Computed values

1. 2H-TaLiS2: r²SCAN hole effective mass m_h* in the (001) plane 0.56 m0, c-axis hole effective mass 0.58 m0
2. C16H10HgN4S4 (C2): r2SCAN+rVV10 energy offset between the first and second valence bands 0.04 eV
3. AuCuF6 (R-3): r²SCAN magnitude of the Cu spin magnetic moment with spin-orbit coupling 0.94 Bohr magnetons, magnitude of the Au spin magnetic moment with spin-orbit coupling 0.68 Bohr magnetons
4. Tl2SrPo2 (R-3m): r2SCAN+rVV10 mean atoms-in-molecules (AIM) basin volume for Sr 21.7 Å^3, mean atoms-in-molecules (AIM) basin volume for Tl 32.0 Å^3, mean atoms-in-molecules (AIM) basin volume for Po 51.5 Å^3
5. Mo3Ta2Ti2 (C2/m): r²SCAN unscreened intraband plasma energy 4.36 eV, smallest principal Drude plasma energy ħω_p 3.92 eV, lowest plasmon frequency 10.55 eV, −Re(ε)/Im(ε) at a wavelength of 633 nm 0.11, solar absorptance of an opaque sample 36 %, visible transmittance T_vis at a film thickness of 10 nm 19 %
6. C8H8Cu3Na2O16 (P-1): r2SCAN+rVV10 elastic constant C45 0.4 GPa, elastic constant C46 2.1 GPa, elastic constant C56 0.5 GPa
7. Lu2O2S (P-3m1): r²SCAN number of 3p electrons per sulfur atom in filled states 4.8, occupied S 3p band center relative to the valence band maximum -1.85 eV
8. TiSiTe3 (R-3): r2SCAN+rVV10 shifted to the HSE06 gap long-wavelength refractive index 3.45, ε_∞ 11.9, index of refraction n for 589 nm light 3.19, zero-frequency electronic birefringence Δn(0) 0.927, birefringence at 589 nm 0.749, absorption threshold for vertical transitions at α = 1 μm⁻¹ 1.41 eV